DFT results

| Crystal | Space group | Method | Result |
|---|---|---|---|
| NiMo4B3 | I4/mcm, #140 | r²SCAN | G 144.6 GPa; Young's modulus (Y) 376 GPa |
| CeTl9Te6 | I4/m, #87 | r²SCAN | formation energy per atom -0.60 eV atom⁻¹ |
| VCu2LiO4 | Pc, #7 | r²SCAN | volume 11.1 Å^3/atom |
| BeYbSi | P63/mmc, #194 | r²SCAN | bulk modulus B0 75 GPa |